Calculated properties

According to r2SCAN meta-GGA, the monoclinic TiHfSiGe (010) surface (P2_1/m) (3.7 Å film) has a calculated energy gap of 0.00 eV.

At the DFT-LDA level, the hexagonal Ni3W (0001) surface (P6_3/mmc) (6.3 Å film) shows a calculated energy gap of 0.00 eV.

At the HSE06 hybrid DFT level, the monoclinic Nb2CaO6 (010) surface (C2/m) (3.8 Å film) shows a calculated energy gap of 4.99 eV.

At the HSE06 hybrid DFT level, the (101) surface of Y5CuGa4 (P4/mmm) (10.2 Å film) shows a calculated energy gap of 0.00 eV.